## LaCuO3 (space group Pm-3m), at 16 GPa
HSE06 hybrid DFT results
density of states within about 0.2 eV of the Fermi level: 0.164 states/eV per atom

## AsTe (space group Fm-3m), +1% uniaxial strain along [001]
r2SCAN meta-GGA results
calculated band gap: 0.00 eV

## CoAsO4 (space group C2/m)
rev-vdW-DF2 results
mean electron effective mass: 1.03 electron masses

## Ag3KCs2O6 (space group C2/m)
r2SCAN meta-GGA results
formation energy: -0.73 eV per atom

## tetrafluorogermane (space group I-43m)
r²SCAN+D3(BJ) results
median energy of the optical transitions: 14.09 eV

## NbLuN2 (space group P6_3/mmc)
sX-LDA results
calculated smallest direct gap: 0.624 eV

## Fe4CoNi3B4 (space group Amm2)
r2SCAN meta-GGA results
density of states within about 0.4 eV of the Fermi level: 0.511 states/eV per atom
spin polarisation near the Fermi level: -44.51 %
largest spin moment on one atom: 2.655 μB

## C5RuSe5 (space group C2/c), at 8 GPa
r²SCAN+rVV10+SOC results
volume: 18.2 Å³ per atom

## AuAlTi2O6 (space group P4/mmm), at 12 GPa
r2SCAN meta-GGA results
lattice constant a: 3.734 Å
lattice constant c: 7.458 Å
density: 6.639 g/cm³
mean distance to the nearest neighbour: 1.992 Å
shortest distance from Al to its first shell of neighbours: 2.349 Å
longest distance from Al to its first shell of neighbours: 2.640 Å

## Cu3Nb (space group Fm-3m)
MACE-MPA-0 (machine-learned potential) results
shear modulus (Hill average): 44.39 GPa
Young's modulus (Hill average): 122.8 GPa
elastic constant C11: 190.6 GPa
elastic constant C12: 167.6 GPa
elastic constant C44: 99.46 GPa
Poisson's ratio (Hill average): 0.383

## MnP-type palladium monosilicide (space group Pnma)
RPA@r²SCAN results
formation energy: -0.49 eV per atom
expt.: formation enthalpy = -54 kJ/mol

## GaCu2Sc2 (space group P4/mbm)
PET-MAD-S 1.6 (machine-learned potential) results
lowest optical phonon at the zone centre (negative if imaginary): 86.40 cm⁻¹